Simulation summary

Calculations on BiSnO2Cl in I4mm, No. 107 with HSE06 yield a calculated least direct gap of 2.48 eV.
Calculations on a (10-1) slab of telluropalladinite (Pd9Te4) (slab: large) with RPBE yield an adsorption energy of OOH by RPBE of 4.12 eV.
With r²SCAN+rVV10, we obtain for TaIr5Al4(103) in P4/mmm, No. 123 a surface energy of 2.9 J/m2.
Calculations on a He interstitial in Y3Ir2Si3 in Cmcm, No. 63 with r²SCAN (remark: in a cell of 32 atoms) yield a binding energy of one added He atom of -1.20 eV and a volume that one added He atom takes up of 3.1 Å³.
With RPBE, we obtain for YCu2Al5(010) in Immm, No. 71 (slab: large) an adsorption energy of Cl by RPBE of -1.45 eV.
With r²SCAN, we obtain for V7Pt in Im-3m, No. 229 a magnetic moment of 0.0 μB/atom.
Calculations on a neutral Ga vacancy in Ga3AlN4 in Pm (Ga-rich) with r²SCAN yield a formation energy of 7.5 eV.
With r²SCAN, we obtain for the (20-1) surface of Sc8Sb4S3 in C2/m a surface energy of 0.5 J/m2.
With r²SCAN, we obtain for SrRh2B2 in Fddd, No. 70 a density of 6.94 g/cm³, an energy above competing phases of -38 meV/atom, a cohesive energy of 5.66 eV/atom and a states at Fermi level of 0.18 per eV per atom.
With r²SCAN, we obtain for AgRh2S4 in Fd-3m, No. 227 a bulk modulus of 108 GPa.
Calculations on an As dopant on an O site in Al17O21N3 in P1, No. 1 with r²SCAN, against HSE06's band edges yield a peak of the defect's emission of 2.66 eV and a defect's classical barrier to capture of 1.49 eV.
With r²SCANh, we obtain for stannite-type Cu2HgGeTe4 a calculated band gap of 0.4 eV.
Calculations on a neutral N monovacancy in LiEu4B3N6 in Im-3m, No. 229 with r²SCAN with the RPA's correction yield an energy of a vacancy of N with the RPA's correction of 3.37 eV.
Calculations on Hg4TeS3 in Pmn21 with HSE06 yield a calculated band gap of 0.2 eV.
Calculations on interstitial O in ScMgAl2 in P4/mmm with BEEF-vdW yield a binding energy of one added O atom of 3.53 eV, a volume that one added O atom takes up of 5.0 Å³ and a change of the cell's net moment with one O atom added of 0.00 μB.
With HSE06, we obtain for Ag3SbTe3 in Pnma, No. 62 a calculated least direct gap of 1.35 eV and a calculated band gap with spin-orbit coupling of 1.20 eV.